Calculations on an O atom (bonded to 2 In and 1 Zn; 2.53 Å from the defect) at an O vacancy (charge 0; the missing O was bonded to 1 In and 2 Ga; nearest metals Ga at 1.5 Å, In at 1.7 Å, Ga at 2.9 Å, In at 3.0 Å and Zn at 3.2 Å) in amorphous In-Ga-Zn oxide (In:Ga:Zn = 4:2:3) with HSE06 on r²SCAN geometries (remark: such values missed their lab check; a learned potential made the glass) yield an oxygen-17 quadrupolar coupling C_Q of 6.00 MHz.
Calculations on gaseous GaH(NMe2)2 (name: bis(dimethylamido)hydridogallium) with ωB97M-V//ωB97X-D3(BJ) (remark: the ion is at best metastable) yield a contribution of gallium 4p atomic orbitals to the molecular orbital holding the excess electron in the relaxed anion of 56 %, a contribution of gallium 4s atomic orbitals to the molecular orbital holding the excess electron in the relaxed anion of 17 %, a contribution of nitrogen 2p atomic orbitals to the molecular orbital holding the excess electron in the relaxed anion of 12 %, a contribution of hydrogen 1s atomic orbitals to the molecular orbital holding the excess electron in the relaxed anion of 9 %, a portion of the geometry-optimised anion's extra-electron orbital falling outside the shells occupied in the free atoms of 4 % and a root-mean-square radius of the excess electron's orbital at the optimized anion geometry of 2.2 angstrom.
With PBEsol + Boltzmann transport with a constant mean free path, we obtain for MoAl4 (space group Cm, No. 8) (r2SCAN structure, axes c < a < b) (remark: not checked against measurements) a transverse Lorentz-force magnetoresistance Δρ/ρ (mean over three axes, B × MFP = 100 T nm) of 1.3 %, a transverse Lorentz-force magnetoresistance Δρ/ρ (mean over three axes, B × MFP = 1000 T nm) of 42 %, an ordinary (orbital) longitudinal magnetoresistance averaged over three axes at a field–mean-free-path product of 100 T nm of 0.47 % and an ordinary (orbital) longitudinal magnetoresistance averaged over three axes at a field–mean-free-path product of 1000 T nm of 14 %.
Calculations on MoOCl4 adsorbed on a full inhibitor layer of butanethiol (bound by BuSH → C4H9S* + ½ H2; 5.9 per nm²), less one molecule per cell, on clean (110) facet of Mo (1.54 nm² cell) with transition-state theory on rev-vdW-DF2//r²SCAN+rVV10 (remark: not checked against measurements; its electronic state is in doubt; the inhibitors move aside, over an unknown barrier; with estimated vibrations) yield an Arrhenius activation energy of molecular desorption at 400 °C of 4.32 eV, a lg(k_des/s⁻¹), molecular desorption, T = 250 °C of -24.1, a lg(k_des/s⁻¹), molecular desorption, T = 400 °C of -14.8 and a lg(k_des/s⁻¹), molecular desorption, T = 550 °C of -8.9.